Simulation summary

formula	system	functional	remark	result
interstitial H in amorphous Sn-Zn oxide (Sn:Zn = 1:2)	mean over samples	HSE06 (relaxed in HSE06) + transition-state theory with r2SCAN prefactors	a learned potential made the glass; the activation energy is too high, to judge by measurements on In-Ga-Zn oxides	activation energy of the defect's diffusivity (charge +1, 100 to 400 °C) 1.12 eV
interstitial H in non-crystalline In-Sn oxide of metal ratio In:Sn = 9:1	independent structural model 2 with 153 atoms	DD-PBE0 + transition-state theory with r2SCAN prefactors	a learned potential made the glass; the activation energy is too high, to judge by measurements on In-Ga-Zn oxides	activation energy of the defect's diffusivity (charge +1, 100 to 400 °C) 1.06 eV; log10 of the diffusivity's Arrhenius prefactor in cm²/s (charge +1, 100 to 400 °C) -1.7